Compound  Case  Theory  Remark  Result
the reaction cyclo[C(CH3)(NCH3)N(CH3)SiH]* → cyclo[C(CH3)(NCH3)N(CH3)Si]* + H* on Ni(111)  -  RPBE//rev-vdW-DF2  not checked against measurements; a bond is so stretched that an adsorbate may be little more than its pieces  Δ_rE for separately adsorbed species -0.55 eV
baddeleyite (zirconia)  Ga on the Zr site neighboring Nb on the Zr site, charge -1, spin 1/2, about C1 symmetry, nucleus: Nb with 7 O at 1.99 to 2.28 Å, part of the defect and with the most spin  DD-PBE0 on HSE06 geometries  -  Voronoi atomic spin population ρ 0.755 electrons
TiN(100) surface without adsorbates  one impact of a neutral 50 eV Ar atom, at normal incidence, trajectory 0.63 Å from the outermost N and 1.49 Å from Ti lying 0.2 Å below the top, 0 K substrate, depths referenced to the uppermost host atom, positive downward, negative above it  r²SCAN molecular dynamics  one trajectory, not a mean  instantaneous slab kinetic energy (t = 245.9 fs) 13.55 eV; instantaneous slab kinetic energy (t = 370.6 fs) 10.04 eV
gas-phase oxygen transfer Ir(EtCp)(CO) + N2O → IrO(EtCp)(CO) + N2  -  ωB97M-V//ωB97X-D3(BJ)  this method missed its lab check on activation energies; strong spin-orbit coupling is left out; a far lower saddle may exist  Δ‡H at 298 K (triplet PES, referenced to separated reactants) 40.5 kJ/mol